Calculated properties

a-InGaZnO4 (cooling rate 270 K/ps), In atom (bonded to 5 O at 2.07 to 2.33 Å) (the lower in coupling of 2 such), undefected host, quenched structure no. 4 by HSE06 on r²SCAN geometries (remark: such values missed their lab check, which had only other elements; a learned potential made the glass) => ¹¹⁵In C_Q 158 MHz